DFT results

## tetragonal NiCoFe in I4mm, (100)-oriented surface, 4.9 Å thick layer
GGA-PBEsol results
density of electronic states g(E) within roughly 0.2 eV on either side of the Fermi level: 1.211 states/eV per atom
spin polarization around the Fermi energy: -68.47 %
maximum local spin moment: 2.767 μB

## orthorhombic Pt2GeSi in Pmn21, (100)-oriented surface, 7.3 Å thick layer
GGA-PBEsol results
remark: doubtful
density of electronic states g(E) within roughly 0.2 eV on either side of the Fermi level: 0.407 states/eV per atom